When the band of the Ge-Si stretch of SiH bonded to two Cl and Ge (mixed with the skeletal bend at SiH bonded to two Cl and Ge; one mode per cell) at the reacting site after the step SiH2Cl2(g) → SiHCl2* + H* (at the two atoms of one dimer (bare Ge and bare Ge)) on adsorbate-free Si(001)-(2x1) (in-plane cell area of 2.4 nm²) is calculated with r2SCAN+rVV10 (remark: the product may have lower forms), the band position (harmonic approximation) is 354 cm-1 and the harmonic vibrational frequency upon H-to-D isotopic substitution is 341 cm-1.

We ran r2SCAN+rVV10 on the band of the C-C stretch of CH3 bonded to C (mixed with the rock of CH3 bonded to C; 2 modes per cell) at the reacting site after the step O-H* + Mo(NtBu)2(NMe2)2 → O-Mo(NtBu)2(NMe2)* + HNMe2 on α-cristobalite SiO2(101) with 4.9 single silanols per nm² (1.6 nm² cell) (remark: such values missed their lab check in r2SCAN+rVV10; the product may have lower forms) and found that its intensity-weighted mean harmonic frequency is 813 cm-1 and its harmonic vibrational frequency upon H-to-D isotopic substitution is 704 cm-1.

When a loss peak (mostly the scissor of NH2 bonded to Si) in the infrared difference spectrum (after less before, reacting groups only, field normal to the surface, 20 cm-1 line width) of the step N-H* + SiMe2(NMe2)2 → N-SiMe(NMe2)2* + CH4 on β-Si3N4(0001) with 6.0 NH2 and 6.0 NH per nm² (1.5 nm² cell) is calculated with r2SCAN+rVV10 (remark: such values missed their lab check in r2SCAN+rVV10; the product may have lower forms), the band position (harmonic approximation) is 1530 cm-1.

When the band of the O-H stretch of hydrogen-bonded OH bonded to two Hf (3 modes per cell) at the reacting site before the step O-H* + HfI4 → O-HfI3* + HI on OH-covered monoclinic HfO2(-111) (2.3 terminal OH nm⁻², 2.3 bridging OH nm⁻²) (in-plane cell area of 1.3 nm²) is calculated with r2SCAN+rVV10 (remark: such values missed their lab check in r2SCAN+rVV10), the intensity-weighted mean harmonic frequency is 3109 cm-1 and the harmonic vibrational frequency upon H-to-D isotopic substitution is 2268 cm-1.

When the band of the skeletal bend at C bonded to three C (2 modes per cell) at the reacting site after the step O-H* + Hf(MeCp)2Me(OMe) → O-Hf(MeCp)2(OMe)* + CH4 on hydroxyl-terminated α-Al2O3(0001) (15.3 μ-OH/nm²) (in-plane cell area of 1.4 nm²) is calculated with PBEsol (remark: such values missed their lab check in r2SCAN+rVV10; the product may have lower forms), the intensity-weighted mean harmonic frequency is 638 cm-1.

We ran RPBE at r2SCAN's lattice on interstitial O neighboring B replacing C in 4H-silicon carbide (4H polytype, charge +1, Cs symmetry, local vibrational mode: the 3rd highest of 4, mainly a stretch of Si-O, in a phonon gap) (remark: its lab check passed, but had no case like this) and found that its harmonic wavenumber ν̃ is 671 cm-1.

When Si replacing In neighboring N replacing O in bixbyite indium oxide (charge 0, C1 symmetry, local vibrational mode: the 3rd highest of 7 found about its light atoms) is calculated with PBEsol at r2SCAN's lattice (remark: its lab check passed, but had no case like this; the structure may be metastable in r2SCAN), the harmonic wavenumber ν̃ is 680 cm-1.

When the band of the Ge-H stretch of GeH bonded to three Ge (2 modes per cell) at the reacting site before the step Si2H6(g) → Si2H5* + H* (at two bonded surface atoms (bare Ge and bare Ge)) on Ge(110) surface with all other sites capped by H (in-plane cell area of 1.4 nm²) is calculated with PBEsol, the intensity-weighted mean harmonic frequency is 1971 cm-1.